RPBE//rev-vdW-DF2 predicts that the H-transfer step from adsorbed CH2C(O)NC to the Ru(10-15) surface, CH2C(O)NC* → CHC(O)NC* + H* has an activation energy from the adsorbed reactant of 1.18 eV.